gas-phase dissociation SiCpF2⁻ → SiF2 + Cp⁻ | ωB97M-V//ωB97X-D3(BJ) (remark: not checked against measurements) | E_diss at 0 K 1.40 eV
gas-phase dissociation VH(vinyl)3⁻ (rearranged) → V(vinyl)3 + H⁻ | ωB97M-V//ωB97X-D3(BJ) (remark: not checked against measurements) | E_diss at 0 K 3.22 eV
gas-phase dissociation SePhCl⁻ → SePh + Cl⁻ | ωB97M-V//ωB97X-D3(BJ) (remark: not checked against measurements) | E_diss at 0 K 0.60 eV
gas-phase dissociation TiCl3(dmp)⁺ → TiCl3 + dmp⁺ (rearranged), dmp: 3-dimethylaminopropyl | ωB97M-V//ωB97X-D3(BJ) (remark: not checked against measurements; the ion is at best metastable) | E_diss at 0 K -0.57 eV
gas-phase dissociation MgCpPh⁺ → MgPh⁺ + Cp | ωB97M-V//ωB97X-D3(BJ) (remark: not checked against measurements) | E_diss at 0 K 2.39 eV
gas-phase dissociation SeMe(OtBu)⁺ → SeMe⁺ + OtBu | ωB97M-V//ωB97X-D3(BJ) (remark: not checked against measurements) | E_diss at 0 K 3.41 eV
gas-phase dissociation W(O)Et4⁺ (rearranged) → WEt4⁺ (rearranged) + O | ωB97M-V//ωB97X-D3(BJ) (remark: not checked against measurements) | E_diss at 0 K 5.57 eV
gas-phase dissociation Pd(NH2)(acac)⁻ → Pd(NH2) + acac⁻, acac: acetylacetonato | ωB97M-V//ωB97X-D3(BJ) (remark: not checked against measurements) | E_diss at 0 K 1.67 eV
gas-phase dissociation GaCl2(hfac)⁻ → GaCl(hfac)⁻ + Cl, hfac: hexafluoroacetylacetonato | ωB97M-V//ωB97X-D3(BJ) (remark: not checked against measurements) | E_diss at 0 K 3.90 eV
gas-phase dissociation LaCp2Br⁻ → LaCpBr + Cp⁻ | ωB97M-V//ωB97X-D3(BJ) (remark: not checked against measurements) | E_diss at 0 K 3.36 eV
gas-phase dissociation ZrF4(NCMe)⁻ (rearranged) → ZrF3(NCMe)⁻ + F, NCMe: acetonitrile | ωB97M-V//ωB97X-D3(BJ) (remark: not checked against measurements; the ion may have a lower form) | E_diss at 0 K 4.88 eV
gas-phase dissociation CoCp(CO)(SMe2)⁺ → CoCp(CO) + Me2S⁺ | ωB97M-V//ωB97X-D3(BJ) (remark: not checked against measurements; the double hybrid and the other functionals disagree) | E_diss at 0 K 3.39 eV
the gas-phase dissociation InCl2(hmds)⁺ → InCl2 + hmds⁺ (rearranged), hmds: bis(trimethylsilyl)amido | ωB97M-V//ωB97X-D3(BJ) (remark: not checked against measurements) | E_diss at 0 K 0.61 eV
gas-phase dissociation Co(SiH3)(CO)3⁻ (rearranged) → Co(CO)3 + SiH3⁻ | ωB97M-V//ωB97X-D3(BJ) (remark: not checked against measurements; unsure, as CCSD(T) disagrees; the double hybrid and the other functionals disagree) | E_diss at 0 K 2.60 eV
gas-phase dissociation GaMe2(iPr-amd)⁻ → GaMe2 + iPr-amd⁻, iPr-amd: N,N'-diisopropylacetamidinato | ωB97M-V//ωB97X-D3(BJ) (remark: not checked against measurements; the ion is at best metastable; a dipole-bound anion wouldn't show in this basis) | E_diss at 0 K 1.52 eV
gas-phase dissociation NbCl4(NHtBu)⁺ → NbCl3(NHtBu)⁺ + Cl | ωB97M-V//ωB97X-D3(BJ) (remark: not checked against measurements; the ion is at best metastable) | E_diss at 0 K 1.33 eV